First-principles data

transition-state theory on rev-vdW-DF2//r²SCAN+rVV10 predicts that the reaction MoCl5 → MoCl4* + Cl* at a full inhibitor layer of aniline (bound by aniline → C6H6N* + ½ H2; 2.0 per nm²), less one molecule per cell, on bare tungsten(110) (1.48 nm² cell, gas at 10 Pa) (remark: not checked against measurements; with estimated vibrations) has a log10 of the rate constant from the adsorbed state in s⁻¹ at 400 °C of 11.4.

harmonic transition-state theory on optB88-vdW//rev-vdW-DF2 predicts that the reaction SiCl2F* → SiCl2* + F* on Co/Si-terminated CoSi(100) (remark: the same calculation in rev-vdW-DF2 missed its lab check on barriers) has a decadic logarithm of the forward rate coefficient in s⁻¹ at 200 °C of 7.3, a decadic logarithm of the forward rate coefficient in s⁻¹ at 300 °C of 8.5, a decadic logarithm of the forward rate coefficient in s⁻¹ at 400 °C of 9.3 and a log10 kb (s⁻¹ per site, unit coverages) at 300 °C of 13.1.

transition-state theory on rev-vdW-DF2//r²SCAN+rVV10 gives the etch step (*Ge)(*GeH)(*Si)SiH + HCl(g) → (*GeH)(*Si)SiHCl + *GeH (HCl breaking the Si-Ge back bond) on Si0.5Ge0.5(100)-(2×1):H (one H per dimer atom) (at the Si that starts bonded to H at 1.49, Si at 2.36, Ge at 2.40 and Ge at 2.45 Å, whose 2.40 Å bond breaks, 1.22 nm² cell) (remark: r2SCAN+rVV10 missed its lab check on barriers; a lower path may exist; one random arrangement of the alloy) a log base 10 of the number of barrier crossings per second per open site from the gas at 25 °C and 1 Torr of -14.2, a log base 10 of the number of barrier crossings per second per open site from the gas at 250 °C and 1 Torr of -6.8, a log base 10 of the number of barrier crossings per second per open site from the gas at 600 °C and 1 Torr of -2.7, a log10(k/s⁻¹) for barrier crossing from the adsorbed state at 25 °C of -8.1 and a log10(k/s⁻¹) for barrier crossing from the adsorbed state at 250 °C of 0.5.

transition-state theory on rev-vdW-DF2//r²SCAN+rVV10 predicts that the reaction Hf(NMe2)4 → C8H23HfN4* + H* (by C-H scission; Hf(NMe2)4 = tetrakis(dimethylamido)hafnium) at a full inhibitor layer of C6H6 (bound by C6H6 → C6H6*; 2.5 per nm²), less one molecule per cell, on bare Ru(0001) (1.57 nm² cell, gas at 10 Pa) (remark: not checked against measurements; an unconfirmed saddle; the inhibitors move aside, over an unknown barrier; with estimated vibrations) has an Arrhenius activation energy Ea with the adsorbed state as initial state, T = 250 °C of 0.55 eV, a log10 of the rate constant from the adsorbed state in s⁻¹ at 250 °C of 7.8 and a base-10 logarithm of the reactive sticking coefficient, 250 °C of -8.5.

DFT (r2SCAN) gives a Ga atom (bonded to 4 O at 1.83 to 1.85 Å) in amorphous In-Ga-Zn-O (In:Ga:Zn = 2:3:1) (defect-free, quenched sample 2) (remark: such values missed their lab check; a learned potential made the glass) a gallium-71 quadrupolar coupling C_Q of -7.4 MHz and an asymmetry ηQ of the quadrupole coupling tensor of 0.73.

r²SCAN+rVV10 predicts that an unsupported 3-cation-layer Hf0.5Zr0.5O2 (100) slab cleaved from the antipolar Pbca phase (indexed on a 10.0 × 5.2 × 5.1 Å cell, Hf and Zr in alternate planes, bare) (remark: not checked against measurements; it may have no barrier to the lower form; only metastable) has a modulus of the in-plane polar displacement uIP (cations relative to anions, slab centre) of 0.095 Å and a magnitude of the cation off-centring relative to the anions, perpendicular to the surface, at the centre of the film of 0.017 Å.

harmonic transition-state theory on r²SCAN+rVV10//rev-vdW-DF2 gives the reaction Ir(acac)3* → Ir(CH3C(O)CHC(CH2)O)(acac)2* + H* on Si-terminated IrSi(011) (axes b < a < c) (acac: acetylacetonate) (remark: the same calculation in rev-vdW-DF2 missed its lab check on barriers; the barrier may be too low, as DFT didn't follow the whole path) a decadic logarithm of the forward rate coefficient in s⁻¹ at 200 °C of 2.1, a decadic logarithm of the forward rate coefficient in s⁻¹ at 300 °C of 3.8, a decadic logarithm of the forward rate coefficient in s⁻¹ at 400 °C of 5.0, a log10 kb (s⁻¹ per site, unit coverages) at 300 °C of -11.8 and a log10 of the reaction probability per gas-surface collision at 300 °C of 0.0.

LAK on r²SCAN geometries gives an O atom (bonded to 3 In and 1 Zn; 3.54 Å from the defect) at interstitial H (charge +1; as a hydroxyl; nearest metals Zn at 2.4 Å, Zn at 2.6 Å, In at 2.6 Å, In at 2.8 Å and In at 3.0 Å) in amorphous In-Zn mixed oxide with a molar In-to-Zn ratio of 1:1 (remark: such values missed their lab check; a learned potential made the glass) an electric quadrupole coupling constant C_Q of the O-17 nucleus of -1.59 MHz.